Zn2Ga2O5 in R3m
functional: GW (G0W0 from r²SCAN)
computed least direct gap: 3.55 eV
quasiparticle weight at valence top: 0.77
quasiparticle weight at conduction bottom: 0.83
computed band gap with spin-orbit coupling: 3.53 eV
computed least direct gap with spin-orbit coupling: 3.53 eV

MgMn$_{2}$Br$_{6}$ in C2/m
functional: r²SCAN+U+rVV10
volume: 26.8 Å³/atom